Calculated properties

Ga8Te3Se5 in Cm, 2D slab, 2 ML by HSE06+D3 (remark: doubtful) -> CBM depth below vacuum 4.00 eV
tin germanide SnGe4 in I4_1/a, (110) slab, H-capped slab of thickness 9.8 Å by PBEsol -> CBM depth below vacuum 3.57 eV
In4NP3(11-20) slab in P3m1, 8.0 Å thin film by PBEsol -> CBM depth below vacuum 4.40 eV
hafnium tin selenide HfSn2Se6 in P-31m, 2D slab, 2 ML by HSE12s -> CBM depth below vacuum 5.65 eV